At the optB88-vdW//r2SCAN+rVV10 level, the reaction [C6H6N]* + Hf(OiPr)4 → OiPr* + [C6H6N]Hf(OiPr)3 (Hf(OiPr)4 = tetraisopropoxohafnium) at a full inhibitor layer of aniline (bound by aniline + OH* → C6H6N* + H2O; 4.2 per nm²) on non-crystalline HfO₂ with 6.7 surface OH groups per square nanometer (in-plane cell area 1.19 nm²) (remark: not checked against measurements; one patch of a glass that a learned potential made) shows a reaction energy (from the separated reactants to the adsorbed products) of -0.74 eV.